First-principles data

At the r²SCAN level, Sr2Ir2In [C2/c, No. 15] shows an Ir quadrupolar coupling magnitude of 233 MHz and an Ir NQR frequency ν_NQR (highest line) of 122 MHz.